r²SCAN predicts that CuSnF<sub>6</sub> (copper tin fluoride) [C2/c, No. 15] has an effective mass of electrons in the [101] direction of 3.7 m₀, an electron effective mass along b of 13 m₀ and a conduction-band effective mass at 24° from the a axis of 14 m₀.

r2SCAN+SOC gives (N<sub>2</sub>H<sub>5</sub>)(H<sub>2</sub>PO<sub>4</sub>) [P2<sub>1</sub>2<sub>1</sub>2<sub>1</sub>, No. 19] a r²SCAN bandgap including SOC of 6.25 eV.

r²SCAN gives LaTi<sub>2</sub>Zn<sub>9</sub> intermetallic [R-3m, No. 166] (remark: metallic, and in good metals electrons carry most of the heat) a B/G of 1.57, a v<sub>l</sub> of 5.05 km s⁻¹, a shear wave velocity of 2.96 km s⁻¹, an average sound velocity of 3.28 km s⁻¹, a T<sub>D</sub> of 386 K and a κ<sub>ph</sub>,min of 0.95 W/mK.

r²SCAN gives In<sub>5</sub>Bi intermetallic [Cmmm, No. 65] a reflectance at 450 nm of 84 %, a reflectance at 550 nm of 83 %, a reflectance at 633 nm of 82 % and a reflectance at 650 nm of 82 %.

r2SCAN+rVV10 gives Tl<sub>3</sub>La<sub>2</sub>HoS<sub>6</sub> (thallium lanthanum holmium sulfide) [C2/m, No. 12] an electron density-of-states effective mass of 1.5 m₀, a conduction-band effective DOS at 300 K of 4.7e+19 per cm³, an energy separation between the two lowest conduction bands of 0.19 eV, a m<sub>h</sub>* of 0.42 m₀, a valence-band density-of-states effective mass of 0.44 m₀ and a VB effective density of states at 300 K of 7.3e+18 per cm³.

r²SCAN gives Y9Mg5Pt4 [P4/mmm] an Y 4d projected DOS at the Fermi level (states/eV per Y atom) of 0.98 and a Pt 5d projected DOS at the Fermi level (states/eV per Pt atom) of 0.14.

r²SCAN gives Ni14PtSn [Amm2] a tin 5p occupation number per atom of 3.1 and a tin 5p band centre (filled states only, Fermi level at zero) of -5.08 eV.

r2SCAN shifted to the HSE06 gap predicts that KNb5O13 [Pbcm] has a long-wavelength refractive index of 2.18, an ε<sub>∞</sub> of 4.75, a real part of the complex refractive index at 589 nm of 2.26, a birefringence Δn at long wavelengths of 0.041, a Δn at 589 nm of 0.048 and an Abbe number V<sub>d</sub> of 21.

r²SCAN gives HfPdCu2 [Pmmn] (remark: metallic, and in good metals electrons carry most of the heat) a B/G of 3.30, a v<sub>l</sub> of 4.41 km s⁻¹, a shear wave velocity of 2.05 km s⁻¹, an average sound velocity of 2.31 km s⁻¹, a T<sub>D</sub> of 281 K and a κ<sub>ph</sub>,min of 0.79 W/mK.

r²SCAN predicts that BiPtGaO<sub>6</sub> (bismuth platinum gallium oxide) [P-31c, No. 163] has a minimum Ga–O interatomic distance of 1.96 Å, a minimum Pt–O interatomic distance of 1.99 Å and a minimum Bi–O interatomic distance of 2.18 Å.

r²SCAN predicts that Ir8In [I4/mmm] has an ε′(633 nm) of -15 and an imaginary part of the dielectric function at 633 nm of 36.

r²SCAN gives EuTiO<sub>3</sub>Br [C2/m, No. 12] a m<sub>e</sub>* of 6.00 m₀.

r2SCAN+rVV10 predicts that C<sub>15</sub>H<sub>10</sub>BrClO<sub>3</sub>S [P-1, No. 2] has an average atomic basin volume of carbon from Bader analysis of 10.4 Å3, an average atomic basin volume of hydrogen from Bader analysis of 6.4 Å3, an average atomic basin volume of oxygen from Bader analysis of 16.7 Å3, an average atomic basin volume of sulfur from Bader analysis of 6.6 Å3, an average atomic basin volume of bromine from Bader analysis of 36.5 Å3 and an average atomic basin volume of chlorine from Bader analysis of 30.1 Å3.

r²SCAN predicts that Ca3Fe3N5 [P-1] has an electron effective mass at 7° from the c axis of 1.7 m₀, a conduction-band effective mass 7° off the bc-plane normal of 3.3 m₀ and an effective mass of electrons (9° from the normal to the a–c plane) of 4.2 m₀.

r2SCAN+rVV10 gives SrLaPS [R3m, No. 160] a m<sub>e</sub>* of 0.39 m₀.

r²SCAN gives BaH<sub>2</sub>P<sub>2</sub>O<sub>6</sub>·2H<sub>2</sub>O [C222<sub>1</sub>, No. 20] a barium 5p occupation number per atom of 6.0, a Ba 5p-band center vs. VBM (occupied states) of -10.48 eV, a hydrogen 1s occupation number per atom of 0.4, a H 1s-band center vs. VBM (occupied states) of -7.07 eV, a phosphorus 3p occupation number per atom of 1.5 and a P 3p-band center vs. VBM (occupied states) of -5.34 eV.

r²SCAN predicts that Zr<sub>2</sub>AlC MAX phase has a zirconium 4d occupation number per atom of 2.9, a zirconium 4d band centre (filled states only, Fermi level at zero) of -2.26 eV, an aluminum 3p occupation number per atom of 2.2, an aluminum 3p band centre (filled states only, Fermi level at zero) of -1.87 eV, a carbon 2p occupation number per atom of 3.3 and a carbon 2p band centre (filled states only, Fermi level at zero) of -3.03 eV.

r2SCAN+rVV10 gives indium bismuthide [P4/nmm, No. 129] an In 5s projected DOS at the Fermi level (states/eV per In atom) of 0.053, an In 5p projected DOS at the Fermi level (states/eV per In atom) of 0.10, a Bi 6s projected DOS at the Fermi level (states/eV per Bi atom) of 0.013 and a Bi 6p projected DOS at the Fermi level (states/eV per Bi atom) of 0.29.

r2SCAN+rVV10 gives Na<sub>2</sub>Au<sub>2</sub>ThTe<sub>4</sub> (sodium gold thorium telluride) [C2/m, No. 12] a gold 5d occupation number per atom of 9.8, an Au 5d-band center vs. VBM (occupied states) of -4.42 eV, a thorium 6d occupation number per atom of 2.6, a thorium 5f occupation number per atom of 0.7, a Th 5f-band center vs. VBM (occupied states) of -1.85 eV and a tellurium 5s occupation number per atom of 1.8.

r²SCAN predicts that Ca2Zn6Sn [P-3m1] has a V/N of 19.4 Å³ per atom.

r²SCAN predicts that Pd3Zn2Si [Cmmm] has an ε<sub>2</sub>^inter(3 eV) of 6.6 and an ε<sub>2</sub>^inter(5 eV) of 6.3.

r²SCAN predicts that Mg<sub>2</sub>Rh intermetallic [P-62m, No. 189] has an absorption cross section per particle volume (C<sub>abs</sub>/V) for a small sphere immersed in water, 400 to 700 nm of 17 μm²/μm³ and an absorption cross section per particle volume (C<sub>abs</sub>/V) for a small sphere immersed in water, 700 to 1350 nm of 5.9 μm²/μm³.

r²SCAN predicts that CsAcTa<sub>2</sub>O<sub>7</sub> (cesium actinium tantalum oxide) [P4/mmm, No. 123] has a zz component of the Cs electric-field-gradient tensor in its principal axis system of 2.31 ×10²¹ V/m², a quadrupole asymmetry parameter for cesium of 0.00, a magnitude of the Cs quadrupole coupling constant of 0.192 MHz, a highest nuclear quadrupole resonance frequency of cesium of 0.041 MHz, a zz component of the Ac electric-field-gradient tensor in its principal axis system of 7.54 ×10²¹ V/m² and a quadrupole asymmetry parameter for actinium of 0.00.

HSE06 predicts that barium borate [Imma, No. 74] has a calculated band gap of 6.84 eV. Experimentally, BaB2O4 (β, R3c) has a band gap of 6.2 eV.

r²SCAN predicts that Na<sub>5</sub>Am<sub>3</sub>O<sub>8</sub> (sodium americium oxide) [R-3m, No. 166] has a minimum Am–O interatomic distance of 2.25 Å and a minimum Na–O interatomic distance of 2.43 Å.

r²SCAN predicts that Rb2SnTe3O12 [R-3m] has an electron density-of-states effective mass of 0.31 m₀, a conduction-band effective DOS at 300 K of 4.4e+18 per cm³, an energy separation between the two lowest conduction bands of 4.14 eV, a m<sub>h</sub>* of 3.5 m₀, a valence-band density-of-states effective mass of 9.7 m₀ and a VB effective density of states at 300 K of 7.6e+20 per cm³.

r²SCAN predicts that Pd<sub>3</sub>PtIn intermetallic [P-1, No. 2] has a palladium 4d occupation number per atom of 9.3, a palladium 4d band centre (filled states only, Fermi level at zero) of -2.58 eV, a platinum 5d occupation number per atom of 9.1, a platinum 5d band centre (filled states only, Fermi level at zero) of -2.93 eV, an indium 5s occupation number per atom of 1.1 and an indium 5s band centre (filled states only, Fermi level at zero) of -6.53 eV.

r²SCAN gives Au<sub>2</sub>Zn<sub>2</sub>In intermetallic [P4/mbm, No. 127] a zz component of the Zn electric-field-gradient tensor in its principal axis system of 2.65 ×10²¹ V/m², a quadrupole asymmetry parameter for zinc of 0.57, a magnitude of the Zn quadrupole coupling constant of 7.81 MHz, a highest nuclear quadrupole resonance frequency of zinc of 2.22 MHz, a zz component of the In electric-field-gradient tensor in its principal axis system of -4.01 ×10²¹ V/m² and a quadrupole asymmetry parameter for indium of 0.00.

r²SCAN gives La<sub>2</sub>YRhAl<sub>3</sub>Si<sub>2</sub> [Amm2, No. 38] an ε<sub>2</sub>^inter(3 eV) of 17 and an ε<sub>2</sub>^inter(5 eV) of 8.7.

r2SCAN+rVV10 predicts that GeSb<sub>3</sub>Te<sub>6</sub> [P2<sub>1</sub>/m, No. 11] has a D(E<sub>F</sub>) with spin-orbit interaction of 0.32 per eV per atom.

r²SCAN gives Mg<sub>4</sub>AgZn<sub>2</sub> intermetallic [R-3m, No. 166] a reflection dip wavelength λ<sub>dip</sub> of 700 nm and a reflectance at the dip of 64 %.

r²SCAN gives Cu<sub>5</sub>Zn<sub>3</sub> intermetallic [Cmmm, No. 65] an elastic modulus c<sub>44</sub> of 68.2 GPa, an elastic modulus c<sub>55</sub> of 90.7 GPa and an elastic modulus c<sub>66</sub> of 89.0 GPa.